DFT results

Formula & Space group & Case & Theory & Remark & Result \\
\hline
rhombohedral CaB$_2$GeO$_6$ & R$\bar{3}$, no. 148 & Ga-on-Ge substitution, site fraction 1/4 & r2SCAN & - & net spin magnetization integrated over the cell 1 Bohr magnetons; maximum atom-resolved spin moment 0.068 Bohr magnetons \\
hexagonal CaNi$_2$ & P6$_3$/mmc, no. 194 & - & r2SCAN & - & electronic DOS in a window of about ±0.4 eV centered on the Fermi energy 0.877 states/eV per atom \\
tetragonal AgCu$_3$ & P4/mmm, no. 123 & (110) face, 9.5 Å thick & r2SCAN & - & electronic DOS in a window of about ±0.2 eV centered on the Fermi energy 0.251 states/eV per atom \\
hexagonal Zr$_3$Ta$_2$Ge$_3$ & P6$_3$/mcm, no. 193 & - & HSE06 & - & electronic DOS in a window of about ±0.4 eV centered on the Fermi energy 0.447 states/eV per atom \\
rhombohedral Co$_2$Se$_3$ & R$\bar{3}$c, no. 167 & (0001) face, 10.3 Å thick & PBEsol & - & E$_{vac}$ − E$_F$ 4.8 eV \\
tetragonal BaMnFeAs$_2$ & I$\bar{4}$m2, no. 119 & Cd-on-Mn substitution, site fraction 1/5 & r2SCAN+rVV10 & - & electronic DOS in a window of about ±0.4 eV centered on the Fermi energy 0.545 states/eV per atom; near-E$_F$ spin polarization -12.16 %; net spin magnetization integrated over the cell 32.23 Bohr magnetons; maximum atom-resolved spin moment 3.884 Bohr magnetons \\
triclinic SrAg$_3$Ga$_2$ & P$\bar{1}$, no. 2 & neutral Ga antisite on the Sr site, pure-element reservoirs, 24-atom supercell & MACE-MPA-0 (machine-learned potential) & - & formation enthalpy 2.3 eV \\
monoclinic ZrSnS$_4$ & Cm, no. 8 & 2D sheet, number of layers: 1 & HSE06+D3 & - & mean nearest-neighbour distance 2.547 Å; z$_{max}$ − z$_{min}$ of the atomic positions 2.913 Å; lattice parameter along the a axis 3.644 Å; cell parameter along the b axis 6.396 Å \\
Cs4AuBr3 & Cmmm & neutral Au-on-Br antisite (site 2 of 2), 32-atom cell, from the pure elements & SevenNet-0 (machine-learned potential) & - & formation enthalpy 3.1 eV \\
Ga5Al2As4Sb3 & P1 & neutral Sb-on-Ga antisite (site 5 of 5), 42-atom cell, from the pure elements & r2SCAN & - & formation enthalpy 2.2 eV \\
tetragonal Hg$_2$Zn$_3$S$_4$Se & I$\bar{4}$m2, no. 119 & - & r2SCAN+D3(BJ)-ATM+SOC & - & theoretical bandgap energy 1.0 eV \\
orthorhombic Sc$_5$Bi & Cmmm, no. 65 & (010) face, 20.9 Å thick & r2SCAN & - & E$_{vac}$ − E$_F$ 3.6 eV \\
orthorhombic CaY$_2$Te$_3$ & Immm, no. 71 & (010) face, 9.2 Å thick & PBEsol & - & electronic DOS in a window of about ±0.2 eV centered on the Fermi energy 0.483 states/eV per atom \\
Pb6S2Se3Te & P-3m1 & neutral S interstitial, 36-atom cell & AK13 & - & theoretical maximum gap around the Fermi energy 1.307 eV; theoretical energy separation between the highest filled and lowest empty states 1.307 eV \\
orthorhombic FrRb$_4$H$_5$ & Immm, no. 71 & - & rSCAN & doubtful: it includes the strain energy of another functional's geometry & formation energy per atom -0.2 eV/atom \\
BeZn3S4 & I-42m & (100) surface, 7.8 Å film & HSE06 & - & theoretical smallest direct gap 2.189 eV \\